Computed values

r2SCAN+SOC gives the (100) barium monosilicide surface (Cmcm) (7.4 Å thick layer) (remark: doubtful: it includes the strain energy of another functional's geometry) a surface energy of 0.92 J/m2. GGA-PBE gives the (112̄0) PbSnSe₂ surface (R3̄m) (4.3 Å thick layer) (remark: doubtful: it includes the strain energy of another functional's geometry) a surface energy of 0.15 J/m2.